Formula, Symmetry, Theory, Remark, Magnetic moment [μB per atom]
MnTe (manganese telluride), "P4_2/mnm, #136", rMS-RPBEl, not the ground state, 2.50